Computed values

Crystal, Symmetry, Case, Theory, Remark, Surface energy γ [J m⁻²]
Pd₃Pb₃Bi₄ (111) surface, Cmcm, -, DFT (r2SCAN), -, 0.48
Mg₃Ni₂ (310) surface, P4₁32, no spin, DFT (r2SCAN), perhaps lowered by a distortion, 1.07
Na₂MgSnSi₄O₁₂ (110) surface, C2, -, DFT (r2SCAN), may be polar, 1.54
orthorhombic SiSe₂ (110) surface, Ibam, -, r²SCAN+rVV10, -, 0.12
Cu₆GaGe (111) surface, P4/mmm, -, DFT (r2SCAN), -, 1.30
TiPd₄Zn₃ (211) surface, Im3̄m, -, DFT (r2SCAN), -, 1.43
LiTa4Os5, C2/m, (20-1) surface, DFT (r2SCAN), -, 2.94
ZnSO₄ (021) surface, Pnma, -, DFT (r2SCAN), -, 0.54
TaFeIr₂Al₂ (022̄1) surface, P3̄m1, -, DFT (r2SCAN), -, 2.24
NbMnCo₃Si (011̄5) surface, R3m, -, DFT (r2SCAN), -, 2.55
W₂NiOsB₂ (001) surface, Pmn2₁, no spin, DFT (r2SCAN), -, 3.25
ZnBe₂N₂ (101̄1) surface, R3̄m, -, DFT (r2SCAN), -, 0.68
Al2S3, R3m, (01-12) surface, r²SCAN+rVV10, perhaps lowered by a distortion, 0.78
Cu₃Ge₂Nb₂O₁₂ (201) surface, Pn3̄, -, r²SCAN+U, may be polar, 1.44
Si₅C₅H₂ (0001) surface, P3̄m1, -, r²SCAN+rVV10, -, 0.11
wulfenite (PbMoO₄), -, (112) facet, r²SCAN+U, -, 0.34
TlMo(PO4)3, R-3, (10-11) surface, DFT (r2SCAN), may be polar, 0.86
MgMoN2, P63/mmc, (10-13) surface, r²SCAN+rVV10, -, 3.07
ZrTaCo₄ (111) surface, F4̄3m, -, DFT (r2SCAN), -, 2.55
Cs₂SrI₄ (010) surface, Pbam, -, DFT (r2SCAN), -, 0.15
Ta4Rh9Pt7, Pm, (120) surface, DFT (r2SCAN), -, 2.46
Sc5AsSe4, Immm, (105) surface, DFT (r2SCAN), -, 0.53
Au₂GeP₃ (100) surface, Pc, -, DFT (r2SCAN), -, 0.54
CaRh₃Si₂ (010) surface, Imma, -, DFT (r2SCAN), -, 1.83
OsIrSiP₇ (201) surface, Pc, -, DFT (r2SCAN), may be polar, 1.55
Y₂In₁₂Sn₁₀PTe₂₃ (013) surface, Imm2, -, r²SCAN+rVV10, -, 0.40
Lu₂NiGe₆ (111̄) surface, C2/m, no spin, DFT (r2SCAN), -, 1.18
ordered SrTe₀.₅S₀.₅ (101̄4) surface, R3̄m, -, DFT (r2SCAN), -, 0.36
Re₂Si₃ (103) surface, I4/mmm, -, DFT (r2SCAN), -, 2.05
ordered Mg₀.₅Zn₀.₅AlAsTe (001) surface, P4̄2₁m, -, DFT (r2SCAN), may be polar, 1.11
Sr₂Bi₂O₇ (121) surface, Imma, -, DFT (r2SCAN), may be polar, 1.04
Rb₂Ge₂SiO₇ (101̄) surface, P2₁, -, r²SCAN+rVV10, -, 0.81